First-principles data

formula & space group & method & remark & result \\
\hline
ordered Ba$_{0.5}$Sr$_{0.5}$ZrO$_3$ & Fm$\bar{3}$m & DFT-PBEsol & doubtful & harmonic mean of the directional hole effective masses 1.230 m0 \\
lanthanum bismuth aluminum oxide (LaBiAl$_2$O$_6$) & P4/mmm & SevenNet-0 (machine-learned potential) & - & volume per atom 10.9 Å^3/atom \\